Task: estimate the r2SCAN molecular dynamics result for a struck Si lattice atom in disilicon dinitride oxide (sinoite structure, axes c < b < a, bonded to 3 N and 1 O, 200-atom cell at 0 K, kicked about 3° off the line of one of its bonds, away from that neighbour, 68° from pointing at a bonded neighbour, 81° from the c axis, on a line that passes 1.6 Å from the N atom 0.7 Å ahead, one trajectory after a recoil of 42.8 eV).
Answer: minimum O–Si pair separation r_min attained in the simulation box 1.42 angstrom and shortest Si-Si interatomic distance in the supercell during the trajectory 1.83 angstrom